Simulation summary

Task: estimate the DFT-r2SCAN result for interfacial B in the Mo(110)/SiO2(0001) coincidence interface (crystalline SiO2, α-quartz structure, O-terminated) (on the most strongly compressed Mo site, 1.19 nm²/solute, 17:6 matched surface cells, rotated 4.7°, SiO2 strained by -0.9%/-4.3%) (remark: not checked against measurements; an idealized interface, with no sites tried inside the SiO2; the partner has distorted).
Answer: segregation energy from an interstitial site in bulk Mo (negative if bound) -1.81 eV

Q: What does DFT-r2SCAN give for C at the Σ3 (111)[1-10] symmetric tilt grain boundary of bcc Mo (one impurity atom per 0.69 nm²) (remark: this method missed its lab check)?
A: The segregation energy from an interstitial site in bulk Mo (negative if bound) (most stable site) is -2.44 eV.

Task: estimate the DFT-r2SCAN result for interfacial N at coincident Mo(001)/TiN(001) (solute substitution for Mo at a distance of 1.3 Å from the interface plane, one solute per 0.79 nm², 8:9 surface-cell coincidence, 45° rotation, strain on TiN -0.7% and -0.7%) (remark: not checked against measurements; an idealized interface, with no sites tried inside the TiN; the solute relaxes over 1 Å off that site).
Answer: segregation energy from an interstitial site in bulk Mo (negative if bound) -1.85 eV

Task: estimate the DFT-r2SCAN result for H at the coincidence-site interface formed by Mo(110) and 3C-SiC(111) with Si termination (one impurity atom per 0.84 nm², near-coincidence match of 6:5 surface cells, in-plane rotation 19.5°, misfit accommodated by straining SiC 2.3% and 0.2%) (remark: not checked against measurements; an idealized interface, with no sites tried inside the SiC).
Answer: segregation energy from an interstitial site in bulk Mo (negative if bound) (most stable site) -0.75 eV

Task: estimate the RPBE result for interfacial N in the Mo(110)/Si3N4(0001) coincidence interface (beta polymorph of Si3N4) (one impurity atom per 1.05 nm², near-coincidence match of 15:2 surface cells, in-plane rotation 19.5°, misfit accommodated by straining Si3N4 3.6% and 1.5%) (remark: not checked against measurements; an idealized interface, with no sites tried inside the Si3N4).
Answer: segregation energy from an interstitial site in bulk Mo (negative if bound) (most stable site) -1.89 eV

Task: estimate the DFT-r2SCAN result for B at the coincidence interface of Mo(110) with N-terminated wurtzite AlN(000-1) (one solute atom per 0.84 nm², matched at 6:5 surface cells, rotated by 19.5°, AlN strained by 1.4% and -0.6%) (remark: not checked against measurements; an idealized interface, with no sites tried inside the AlN).
Answer: segregation energy from an interstitial site in bulk Mo (negative if bound) (most stable site) -1.80 eV

Task: estimate the DFT-r2SCAN result for hydrogen at the coincidence-lattice interface between the (110) face of Mo and the (0001) face of Ti (area per solute 1.05 nm², surface cell ratio 15:14, relative rotation 0.4°, residual Ti strain 1.4% / -0.6%) (remark: not checked against measurements; an idealized interface, with no sites tried inside the Ti; the partner has distorted).
Answer: segregation energy from an interstitial site in bulk Mo (negative if bound) (most stable site) -1.36 eV

Q: What does RPBE give for H at the Mo(110)/TaN(0001) coincidence interface with N-terminated WC-type TaN (one impurity atom per 1.05 nm², near-coincidence match of 15:14 surface cells, in-plane rotation 0.4°, misfit accommodated by straining TaN 1.4% and -0.7%) (remark: not checked against measurements; an idealized interface, with no sites tried inside the TaN)?
A: The segregation energy from an interstitial site in bulk Mo (negative if bound) (most stable site) is -0.77 eV.

Q: What does DFT-r2SCAN give for nitrogen at the coincidence-lattice interface between the (110) face of Mo and the (0001) face of Ru (one impurity atom per 1.05 nm² at the lowest-energy interstitial site, commensurate at 15:16 surface unit cells, relative rotation 24.7°, Ru slab under 3% and 0.9% strain) (remark: not checked against measurements; an idealized interface, with no sites tried inside the Ru)?
A: The segregation energy from an interstitial site in bulk Mo (negative if bound) is -0.88 eV.

Task: estimate the RPBE result for O at the coincidence interface of Mo(110) with Al-terminated α-Al2O3(0001) (one solute atom per 0.77 nm², matched at 11:4 surface cells, rotated by 7.1°, Al2O3 strained by 2.4% and -3.9%) (remark: not checked against measurements; an idealized interface, with no sites tried inside the Al2O3; the cell's two interfaces act on each other across the thin layer).
Answer: segregation energy from an interstitial site in bulk Mo (negative if bound) (most stable site) -3.76 eV

Q: What does DFT-r2SCAN give for the O atom at the Mo/Ta coincidence interface with Mo(110) ∥ bcc Ta(110) (area per solute 0.63 nm², surface cell ratio 9:8, relative rotation 19.5°, residual Ta strain 1.1% / 1.1%) (remark: not checked against measurements; an idealized interface, with no sites tried inside the Ta; an atom of the conductor has entered the other material)?
A: The segregation energy from an interstitial site in bulk Mo (negative if bound) (most stable site) is -2.62 eV.